formula, space group, case, experiment, functional, remark, result
GdPt, Pnma, (001) facet, -, r2SCAN+rVV10, -, work function 3.17 eV
CaCuGe₃, Cmmm, (131) facet, -, r2SCAN, "on (131), N next to Ca, H to Ge", final-state energy for NH₃ dissociation onto adjacent sites (r2SCAN) -0.10 eV
BiIn₃Te₃, Cm, -, -, HSE06, -, calculated minimum direct band gap 0.31 eV
ordered K₀.₅Li₀.₅GdMo₂O₈, C2/c, -, -, r2SCAN, the magnetic order is undecided, "maximum on-site magnetic moment 6.87 μB; magnetic polarization J 0.00 T; lowest energy among non-FM spin configurations, referenced to FM 0.0 meV per magnetic atom"
CuAs₂O₆, C2/m, -, -, r2SCAN+U+rVV10, -, V/N 9.8 Å3/atom
Hf₃Ta₂Ge₃, P6₃/mcm, (101̄0) facet, -, r2SCAN, -, surface energy σ 1.99 J m⁻²
Pd₂AuTe₆, P3̄1m, (21̄1̄1) facet, -, r2SCAN+rVV10, -, surface energy σ 0.46 J m⁻²
Lu7ZrW8O32, P1, -, -, r2SCAN+U, -, G 76 GPa; E 200 GPa
TiCu2, Cmcm, "(010) surface, slab: large", -, r2SCAN, -, meta-GGA (r2SCAN) adsorption energy for *F -1.883 eV
cubic Rb₂KFeF₆, -, (111) facet, -, r2SCAN+U, -, surface energy σ 0.39 J m⁻²
In₁₀SnS₁₄, Pm, -, "In5Sn0.5S7 (alloy, monoclinic): density = 4.89 g/cm³", r2SCAN, -, mass per unit volume 4.78 g/cm³; energy above the lowest-energy combination of other phases 25 meV/atom; cohesive energy of the solid 3.45 eV atom⁻¹
Sb8Se9S3, P-1, -, -, r2SCAN+rVV10, -, mass per unit volume 5.44 g/cm³; energy above the lowest-energy combination of other phases 3 meV/atom; cohesive energy of the solid 3.09 eV atom⁻¹
NaPt₄Ge₄, I422, -, -, r2SCAN, -, formation enthalpy -0.49 eV atom⁻¹
Sc₄BiS₂, Cmcm, (131) facet, -, r2SCAN+rVV10, -, surface energy σ 1.08 J m⁻²
Ca23Ge4AsO32, P1, -, -, r2SCAN, -, mass per unit volume 3.57 g/cm³; energy above the lowest-energy combination of other phases 118 meV/atom; cohesive energy of the solid 5.46 eV atom⁻¹
Zn₈Ta₇O₂₄(PO₄), Cm, -, -, r2SCANh, -, calculated band gap in the presence of spin-orbit coupling 5.03 eV; mass per unit volume 6.55 g/cm³; energy above the lowest-energy combination of other phases 96 meV/atom